A surface Zr atom (bonded to 6 O, and to O of the adsorbate; 1.6 Å below the adsorbate-free surface's top heavy atom) beside adsorbed atomic O on hydroxylated monoclinic ZrO2(-111), with 4.5 bridging OH per nm² (coverage 0.75 per nm²) was studied in HSE06 ΔSCF on r2SCAN+rVV10 geometries (remark: its lab check passed, but had no case like this; its calibration, in a metal, may not carry over; a bond of the surface opens; less sure for a transition metal in a compound), where its core-level Zr 3d5/2 binding energy (from the vacuum level of the adsorbate-free surface, calibrated to one measured line) equals 186.08 eV.